[PET-OMAD-S+D3(BJ) (machine-learned potential)] AlSc2Y2N5 (R3m, No. 160), -2% uniaxial strain parallel to [1-100]: average volume per atom = 11 Å^3/atom
[PET-OMAD-S (machine-learned potential)] Mg2SeTe (P3m1), at 1.5 GPa: average volume per atom = 29 Å^3/atom
[DFT (r2SCAN)] Ag4Rb3KSe4 (I4mm, No. 107), strained +5.4% in shear between [001] and [110]: theoretical energy gap = 1.0 eV
[SCAN] ScAs3S6 (R3m, No. 160) (remark: doubtful: it includes the strain energy of another functional's geometry): formation energy = -0.6 eV per atom
[r²SCAN+D3(BJ)] GaBr (Cmcm, No. 63) (remark: doubtful: it relaxed to a cell whose proportions differ from the given one's by over 8%): average volume per atom = 29 Å^3/atom
[PET-OMat-S (machine-learned potential)] Ca2AuGa (Fm-3m): polycrystalline longitudinal sound velocity = 3.214 km/s, isotropic aggregate VS = 1.567 km/s, Debye temperature derived from elastic moduli = 180.8 K
[SevenNet-0+D3(BJ) (machine-learned potential)] KMgPCl6 (P312), +2.4% biaxial strain in the (10-10) plane: E_strain = -45.41 meV per atom, mean in-plane stress σ∥ (positive = tensile) = 0.011 GPa
[MACE-MPA-0 (machine-learned potential)] In2GdRbI6 (R3, No. 146): wavenumber of the lowest-lying optical phonon at the Brillouin zone centre (negative if imaginary) = 22.24 cm-1
[sX-LDA] CuLi5O4 (C2/m, No. 12), -0.5% (100) biaxial strain: theoretical lowest direct bandgap = 3.367 eV
[hybrid DFT (HSE06)] SnPb5Te6 (C2/m, No. 12), +2.25% biaxial strain parallel to (100), zero out-of-plane strain (remark: without LO-TO splitting): maximum zone-center phonon frequency (no LO-TO splitting) = 101 cm-1
[MACE-MPA-0 (machine-learned potential)] RbKMg2Sb2 (P4mm): bulk modulus B = 22 GPa
[PBEsol+D3(BJ)] TlKS (P2_1/m, No. 11): electron effective mass = 0.40 mₑ